{"compound": "Mo2N3", "space_group": "P63/mcm", "method": "r²SCAN", "D_calc [g cm⁻³]": 7.78, "cohesive energy [eV/atom]": 5.63, "total density of states (TDOS) at EF [per eV per atom]": 0.04}
{"compound": "As3 Ge1 Ir4", "space_group": "Pm", "method": "r²SCAN", "D_calc [g cm⁻³]": 13.95, "formation energy with respect to competing phases [meV/atom]": 120, "cohesive energy [eV/atom]": 5.38, "total density of states (TDOS) at EF [per eV per atom]": 0.20}
{"compound": "Ag1 La6 Sb5", "space_group": "Cmcm", "method": "r²SCAN", "D_calc [g cm⁻³]": 6.20, "formation energy with respect to competing phases [meV/atom]": 27, "cohesive energy [eV/atom]": 4.56, "total density of states (TDOS) at EF [per eV per atom]": 0.33}
{"compound": "Ba3 Nb32 O56 V1", "space_group": "Pm", "method": "r²SCAN", "D_calc [g cm⁻³]": 6.24, "formation energy with respect to competing phases [meV/atom]": 15, "cohesive energy [eV/atom]": 6.81}
{"compound": "Y2Sn2Se5", "space_group": "P-3m1", "method": "r2SCAN+rVV10", "D_calc [g cm⁻³]": 5.35, "formation energy with respect to competing phases [meV/atom]": 89, "cohesive energy [eV/atom]": 4.58}
{"compound": "MnAl2B", "space_group": "Cmcm", "method": "r²SCAN", "D_calc [g cm⁻³]": 4.23, "formation energy with respect to competing phases [meV/atom]": 44, "cohesive energy [eV/atom]": 4.36, "total density of states (TDOS) at EF [per eV per atom]": 0.30}
{"compound": "Au1 In3 Na1 Pb1", "space_group": "Cmcm", "method": "revTPSS", "D_calc [g cm⁻³]": 8.49, "total density of states (TDOS) at EF [per eV per atom]": 0.29}
{"compound": "LaAgPoO", "space_group": "P4/nmm", "method": "r²SCAN", "D_calc [g cm⁻³]": 8.33, "formation energy with respect to competing phases [meV/atom]": 25, "cohesive energy [eV/atom]": 4.93}
{"compound": "Au3 Cu7 Pt2 Y1", "space_group": "Imm2", "method": "r²SCAN", "D_calc [g cm⁻³]": 13.14, "cohesive energy [eV/atom]": 4.36, "total density of states (TDOS) at EF [per eV per atom]": 0.327}
{"compound": "N6 Ti5", "space_group": "Cmmm", "method": "r²SCAN", "D_calc [g cm⁻³]": 4.90, "cohesive energy [eV/atom]": 6.41, "total density of states (TDOS) at EF [per eV per atom]": 0.323}
{"compound": "Be1 Ge47 Ni1 Ti47", "space_group": "Pm", "method": "r²SCAN", "D_calc [g cm⁻³]": 6.26, "formation energy with respect to competing phases [meV/atom]": 60, "cohesive energy [eV/atom]": 4.88, "total density of states (TDOS) at EF [per eV per atom]": 0.38}
{"compound": "N2 Te1 Zr2", "space_group": "P63/mmc", "method": "HSE", "D_calc [g cm⁻³]": 6.81, "formation energy with respect to competing phases [meV/atom]": -58}